Simulation summary

We ran a collision-limit estimate on ωB97M-V//PBE0-D3(BJ) on the gas-phase reaction PH2(nPr) → PH2 + nPr (remark: not checked against measurements) and found that its log10 k∞ (s⁻¹), upper bound, 200 °C is -13.5, its log10 k∞ (s⁻¹), upper bound, 300 °C is -7.7 and its log10 k∞ (s⁻¹), upper bound, 400 °C is -3.7. When the gas-phase reaction InBr3(py) → InBr3 + pyridine (py: pyridine) is calculated with a collision-limit estimate on r²SCAN-D4//PBE0-D3(BJ) (remark: not checked against measurements), the log10 k∞ (s⁻¹), upper bound, 200 °C is 4.1, the log10 k∞ (s⁻¹), upper bound, 300 °C is 6.6 and the log10 k∞ (s⁻¹), upper bound, 400 °C is 8.3. When the gas-phase reaction CHCl3 → CHCl2 + Cl is calculated with a collision-limit estimate on CCSD(T)//PBE0-D3(BJ) (remark: not checked against measurements), the log10 k∞ (s⁻¹), upper bound, 200 °C is -16.1, the log10 k∞ (s⁻¹), upper bound, 300 °C is -10.3 and the log10 k∞ (s⁻¹), upper bound, 400 °C is -6.2. When the gas-phase reaction GeMe3(OCH2CF3) → GeMe3 + OCH2CF3 is calculated with a collision-limit estimate on CCSD(T)//PBE0-D3(BJ) (remark: not checked against measurements), the log10 k∞ (s⁻¹), upper bound, 200 °C is -26.2, the log10 k∞ (s⁻¹), upper bound, 300 °C is -18.2 and the log10 k∞ (s⁻¹), upper bound, 400 °C is -12.5. We ran a collision-limit estimate on ωB97M-V//PBE0-D3(BJ) on the gas-phase reaction La(mmp)3 → La(mmp)2 + mmp (mmp: 1-methoxy-2-methyl-2-propoxo) (remark: not checked against measurements; the functionals disagree widely) and found that its log10 k∞ (s⁻¹), upper bound, 200 °C is -38.3, its log10 k∞ (s⁻¹), upper bound, 300 °C is -27.9 and its log10 k∞ (s⁻¹), upper bound, 400 °C is -20.7. We ran a collision-limit estimate on ωB97M-V//PBE0-D3(BJ) on the gas-phase reaction AlEt3(NMe3) → AlEt3 + NMe3 (remark: not checked against measurements) and found that its log10 k∞ (s⁻¹), upper bound, 200 °C is 6.6, its log10 k∞ (s⁻¹), upper bound, 300 °C is 8.8 and its log10 k∞ (s⁻¹), upper bound, 400 °C is 10.2. When the gas-phase reaction CdMe → Cd + Me is calculated with a collision-limit estimate on CCSD(T)//PBE0-D3(BJ) (remark: not checked against measurements), the log10 k∞ (s⁻¹), upper bound, 200 °C is 11.2, the log10 k∞ (s⁻¹), upper bound, 300 °C is 11.9 and the log10 k∞ (s⁻¹), upper bound, 400 °C is 12.4. We ran a collision-limit estimate on ωB97M(2)//PBE0-D3(BJ) on the gas-phase reaction LaCp2(OEt) → LaCp2 + OEt (remark: not checked against measurements) and found that its log10 k∞ (s⁻¹), upper bound, 200 °C is -33.8, its log10 k∞ (s⁻¹), upper bound, 300 °C is -24.7 and its log10 k∞ (s⁻¹), upper bound, 400 °C is -18.3. We ran a collision-limit estimate on r²SCAN-D4//PBE0-D3(BJ) on the gas-phase reaction PH2(OSiMe3) → PH2 + OSiMe3 (remark: not checked against measurements) and found that its log10 k∞ (s⁻¹), upper bound, 200 °C is -20.8, its log10 k∞ (s⁻¹), upper bound, 300 °C is -13.9 and its log10 k∞ (s⁻¹), upper bound, 400 °C is -9.1. When the gas-phase reaction GaCl2(NEt2) → GaCl2 + NEt2 is calculated with a collision-limit estimate on CCSD(T)//PBE0-D3(BJ) (remark: not checked against measurements), the log10 k∞ (s⁻¹), upper bound, 200 °C is -15.8, the log10 k∞ (s⁻¹), upper bound, 300 °C is -9.6 and the log10 k∞ (s⁻¹), upper bound, 400 °C is -5.2. We ran a collision-limit estimate on PBE0-D3(BJ) on the gas-phase reaction Ir(iPr-amd)(C2H4)2 → Ir(iPr-amd)(C2H4) + C2H4 (iPr-amd: N,N'-diisopropylacetamidinato) (remark: not checked against measurements) and found that its log10 k∞ (s⁻¹), upper bound, 200 °C is -2.5, its log10 k∞ (s⁻¹), upper bound, 300 °C is 1.3 and its log10 k∞ (s⁻¹), upper bound, 400 °C is 4.0. When the gas-phase reaction AgBr → Ag + Br is calculated with a collision-limit estimate on ωB97M-V//PBE0-D3(BJ) (remark: not checked against measurements), the log10 k∞ (s⁻¹), upper bound, 200 °C is -16.3, the log10 k∞ (s⁻¹), upper bound, 300 °C is -11.0 and the log10 k∞ (s⁻¹), upper bound, 400 °C is -7.2. When the gas-phase reaction [InCl2I]2 → 2 InCl2I is calculated with a collision-limit estimate on ωB97M-V//PBE0-D3(BJ) (remark: not checked against measurements), the log10 k∞ (s⁻¹), upper bound, 200 °C is 5.5, the log10 k∞ (s⁻¹), upper bound, 300 °C is 7.9 and the log10 k∞ (s⁻¹), upper bound, 400 °C is 9.6. When the gas-phase reaction Co(OAc)3 → Co(OAc)2 + OAc is calculated with a collision-limit estimate on ωB97M-V//PBE0-D3(BJ) (remark: not checked against measurements; the functionals disagree widely), the log10 k∞ (s⁻¹), upper bound, 200 °C is -2.4, the log10 k∞ (s⁻¹), upper bound, 300 °C is 1.8 and the log10 k∞ (s⁻¹), upper bound, 400 °C is 4.7. When the gas-phase reaction GaMe2(GeH3) → GaMe2 + GeH3 is calculated with a collision-limit estimate on CCSD(T)//PBE0-D3(BJ) (remark: not checked against measurements), the log10 k∞ (s⁻¹), upper bound, 200 °C is -14.9, the log10 k∞ (s⁻¹), upper bound, 300 °C is -9.4 and the log10 k∞ (s⁻¹), upper bound, 400 °C is -5.5. When the gas-phase reaction ScCl2(NHtBu) → ScCl2 + NHtBu is calculated with a collision-limit estimate on r²SCAN-D4//PBE0-D3(BJ) (remark: not checked against measurements), the log10 k∞ (s⁻¹), upper bound, 200 °C is -23.5, the log10 k∞ (s⁻¹), upper bound, 300 °C is -15.9 and the log10 k∞ (s⁻¹), upper bound, 400 °C is -10.6.